S replacing O near the interface of amorphous Al2O3 on a single MoS2 layer, z = 3.6 Å into a-Al2O3 (z = 0 at interface 1), bonding neighbors: 3 Al | r2SCAN+rVV10 (remark: one site in one model; shallow levels aren't counted; includes a wider rearrangement of the stack) | charge state of lowest formation energy for E_F at the MoS2 monolayer VBM: 2 e | ground-state defect charge q with ε_F at the monolayer MoS2 conduction-band minimum: 0.00 e
near-interface V_S–N defect in an a-HfO2/ML MoS2 stack, d = 1.5 Å from interface 1 into ML MoS2 | HSE06+D3(BJ) (remark: one site in one model; shallow levels aren't counted) | charge state of lowest formation energy for E_F at the MoS2 monolayer VBM: 1 e | ground-state defect charge q with ε_F at the monolayer MoS2 conduction-band minimum: -1 e